When In2Ga3AlSb3As3 (space group Cm) is calculated with MACE-MPA-0+D3(BJ) (machine-learned potential), the shear modulus (Hill average) is 25.30 GPa, the Young's modulus (Hill average) is 65.93 GPa, the highest zone-centre vibration of the computed cell is 326.2 cm⁻¹, the energy of mixing from In2Ga3AlAs6 and In2Ga3AlSb6 in the Cm structure is 19.78 meV/atom, the Poisson's ratio (Hill average) is 0.303 and the Vickers hardness (empirical estimate) is 3.821 GPa.